HSE06-D3(BJ)//r2SCAN+rVV10 gives the reaction AsH3(g) → AsH2* + H* (dissociative adsorption) at the two atoms of one dimer (bare As and bare As) on clean (001) surface of GaAs in the c(4×4)β structure (at the center dimer of a dimer block, 1.28 nm² supercell) (remark: not checked against measurements) an adsorption energy before reaction (negative if bound) of -0.43 eV.